Calculated properties

* bare RuAl(110), surface Ru atom (bonded to 6 Al and 4 Ru, and to Si of the adsorbate; 0.1 Å above the adsorbate-free surface's top heavy atom) beside reacted SiH2 (split into SiH (on Ru) and H (on Ru)), coverage 1.00 per nm²: r2SCAN+rVV10 (remark: other products may be lower) shortest bond length Ru-Al 2.56 Å, longest bond length Ru-Al 2.64 Å, shortest bond length Ru-Ru 2.89 Å, longest bond length Ru-Ru 3.09 Å, bond length Ru-Si (to the adsorbate) 2.27 Å